Computed values

rSCAN gives ordered Na<sub>0.75</sub>Li<sub>0.25</sub>Cl in Pm-3m (remark: doubtful: it includes the strain energy of another functional's geometry) a LiCl–NaCl mixing energy (Fm-3m endmembers as reference) of 23.96 meV atom⁻¹. PET-OMAD-S (machine-learned potential) gives ordered Na<sub>0.25</sub>Li<sub>0.75</sub>Cl in Pm-3m a LiCl–NaCl mixing energy (Fm-3m endmembers as reference) of 33.15 meV atom⁻¹.